Computed values

DFT-PBE predicts that PbCdSe2 in R-3m has an electron band mass of 0.20 m_e. DFT (LDA) gives CaLa2TiO6 in P21/c an electron band mass of 1.50 m_e.